First-principles data

- Nb$_2$TaAs (space group I$\bar{4}$), (110)-oriented surface, 14.5 Å thick: PBEsol work function φ 3.82 eV
- Ni$_2$Y$_3$Si$_2$ (space group Immm), (010)-oriented surface, 8.1 Å thick: PBEsol work function φ 3.32 eV
- AuSn, (110) film, around 15 Å in thickness: PBEsol work function φ 4.40 eV
- Ga$_2$AuPt, (110) film, approximately 9 Å thick, indexed in the ordered unit cell, with In on the outermost Ga sites: HSE06 work function φ 3.93 eV
- ScMg$_5$Ca$_4$ (space group P4/mmm), (110)-oriented surface, 8.0 Å thick: PBEsol work function φ 3.20 eV
- Zn$_2$Lu (space group Imma), (110)-oriented surface, 9.1 Å thick: r2SCAN+SOC work function φ 3.52 eV
- InAuMg (space group F$\bar{4}$3m), (110)-oriented surface, 6.8 Å thick: HSE06 work function φ 4.02 eV
- VPtGa (space group I4mm), (110) surface, 9.8 Å film: PBEsol work function φ 4.53 eV
- GeBi$_2$S$_2$Te$_2$ (space group R3m), sheet, 2L: r²SCAN (remark: doubtful) work function φ 3.88 eV
- RhRuNbSc (space group F$\bar{4}$3m), (110)-oriented surface, 8.9 Å thick: HSE06 work function φ 4.29 eV
- Co$_2$La$_2$Mg (space group Immm), (010)-oriented surface, 5.7 Å thick: AM05 work function φ 2.73 eV
- Ni3Ag3Sn2 (space group R-3m), (11-20) surface, 4.3 Å film: PBEsol work function φ 4.38 eV
- Pd$_4$Si (space group P4/nbm), (100)-oriented surface, 11.0 Å thick: PBEsol work function φ 4.50 eV
- Sn$_2$Ga$_3$RhY$_3$ (space group P$\bar{6}$2m), (10$\bar{1}$0)-oriented surface, 12.4 Å thick: r2SCAN+SOC work function φ 3.41 eV
- ScB$_4$ (space group P4/mbm), (100)-oriented surface, 6.9 Å thick: PBEsol work function φ 4.36 eV
- C14 Ni$_3$Nb$_2$Si, (10$\bar{1}$0)-oriented surface, 8.3 Å thick: LDA work function φ 4.42 eV